First-principles data

wurtzite magnesium selenide by WC => lowest Γ-point phonon frequency excluding acoustic modes (imaginary reported as negative) 60.71 cm⁻¹
CuZr (Cm, #8) by DFT-PBEsol => shortest interatomic distance involving Cu 2.515 Å